Simulation summary

According to HSE06, a pair made of a substitutional Mg impurity at the B site and a substitutional Be impurity at the B site (Mg(B)–Be(B)) in zinc-blende BN (charge -1, spin 1/2, about Cs symmetry, nucleus: B with 4 N at 1.53 to 1.57 Å, 2.75 Å from the atom with the most spin, mean of 2 alike) (remark: in a test radical the isotropic part was over 25% off the all-electron value) has an isotropic ¹¹B hyperfine coupling a of -5.44 MHz and an axial ¹¹B hyperfine coupling b (A∥ = a + 2b) of 0.80 MHz.